Computed values

At the RPBE at r²SCAN's lattice level, a Ga–F defect pair (Ga_Si–Fᵢ) in 4H-CSi (4H, q = 0, Cs symmetry) shows a length of the defect's F-C bond of 1.480 Å.